DFT results

* CdGa30P30S [R3, #146], no spin: r2SCANh density 4.17 g/cm³
* K2InGaSn4 [P21, #4]: r2SCAN+rVV10 density 5.11 g/cm³, energy above competing phases 7 meV/atom, cohesive energy 2.94 eV/atom
* Au3Al [Pm-3m]: r2SCAN density 15.27 g/cm³, energy above competing phases 89 meV/atom, cohesive energy 3.63 eV/atom, states at Fermi level 0.29 per eV per atom
* Li2Sr2Ca2Ge2Te4Se3 [P1, #1]: r2SCAN+rVV10 density 4.68 g/cm³, cohesive energy 3.93 eV/atom
* TiRuRhAl [F-43m, #216]: r2SCAN density 8.37 g/cm³, energy above competing phases -50 meV/atom, cohesive energy 6.06 eV/atom
* ThIrSb [P63mc, #186]: r2SCAN density 12.54 g/cm³, energy above competing phases 68 meV/atom, cohesive energy 6.19 eV/atom, states at Fermi level 0.26 per eV per atom
* BaZnO2 (barium zinc oxide) [Pbca, #61]: r2SCAN+rVV10 density 6.27 g/cm³, energy above competing phases 90 meV/atom, cohesive energy 4.63 eV/atom
* Ga3OCl5 [P-1]: r2SCAN+rVV10 density 2.99 g/cm³, energy above competing phases 34 meV/atom, cohesive energy 3.46 eV/atom
* BaZrTe3 [Pnma, #62]: r2SCAN+rVV10 density 5.89 g/cm³, energy above competing phases 41 meV/atom, cohesive energy 4.58 eV/atom
* Sr3SnI2 [C2/m, #12]: r2SCAN+rVV10 density 4.37 g/cm³, cohesive energy 3.37 eV/atom
* V2W2O11 [P212121, #19]: r2SCAN+U density 5.05 g/cm³, energy above competing phases 28 meV/atom
* Dy2Mn2BeB7 [Pmc21, #26]: r2SCAN density 7.21 g/cm³, energy above competing phases 22 meV/atom, states at Fermi level 0.15 per eV per atom